Neutral $\mathrm{As_{Sb}}$ in rhombohedral InAl$_3$As$_3$Sb [No. 160] (calculated in a cell of 32 atoms) was studied in hybrid DFT (HSE06), where its calculated width of the largest electronic gap close to E$_F$ equals 1.243 eV and its calculated energy separation between the highest filled and lowest empty states equals 1.243 eV. Within HISS, $\mathrm{Sr_{Ba}}$ (5-fold site) in tetragonal Ba$_2$YO$_3$F [No. 129] (1 in every 8 substituted) is found to have a calculated width of the largest electronic gap close to E$_F$ of 5.609 eV and a calculated energy separation between the highest filled and lowest empty states of 5.609 eV. $\mathrm{Co_{Sc}}$ in rhombohedral Sc$_2$S$_3$ [No. 167] (1 in every 16 substituted) was studied in hybrid DFT (HSE06), where its calculated width of the largest electronic gap close to E$_F$ equals 1.920 eV and its calculated energy separation between the highest filled and lowest empty states equals 1.920 eV. Experiment gives undoped Sc2S3 (Fddd) a band gap of 2.8 eV. Within CAM-B3LYP, $\mathrm{As_{P}}$ (2-fold site) in orthorhombic AlSiP$_3$ [No. 62] (1 in every 24 substituted) is found to have a calculated width of the largest electronic gap close to E$_F$ of 3.363 eV and a calculated energy separation between the highest filled and lowest empty states of 3.363 eV.